trigonal selenium (Se) (P3121, no. 152)
functional: PET-OMat-S+D3(BJ) (machine-learned potential)
bulk modulus B: 25 GPa
experimental value: bulk modulus = 9.1 GPa (hexagonal, 298 K)

monoclinic ordered In0.875Al0.125P0.875As0.125 (Pm, no. 6)
functional: PBE+D3
V/N: 26 Å3/atom

trigonal AgCuAl (P3m1, no. 156), pressurized to 3 GPa
functional: LDA
V/N: 14 Å3/atom

rhombohedral ordered In0.5Ga0.5N (R-3m, no. 166)
functional: PBEsol
V/N: 11 Å3/atom